Simulation summary

Calculations on a bilayer of HfSSe (Se-Hf-S from the bottom) on HfSSe (S-Hf-Se from the bottom) sliding from AbC AcB to AbC BaC stacking (sites lettered from the bottom, anions in capitals) with HSE06-D3(BJ) on r²SCAN+rVV10 geometries (remark: not checked against measurements) yield a change in the electrostatic potential step (vacuum above minus below) of -114.1 mV and a switchable 2D polarization (half the magnitude of the change in the vertical dipole per area) of 0.505 pC/m.
Calculations on a two-layer MoSSe stack with atomic planes S, Mo, Se, Se, Mo, S from bottom to top, under interlayer sliding from AbA BcB into AbA CaC stacking (at -2% biaxial strain, sites lettered from the bottom, anions in capitals) with HSE06-D3(BJ) on r²SCAN+rVV10 geometries (remark: not checked against measurements) yield a change in the electrostatic potential step (vacuum above minus below) of 56.0 mV and a switchable 2D polarization (half the magnitude of the change in the vertical dipole per area) of 0.248 pC/m.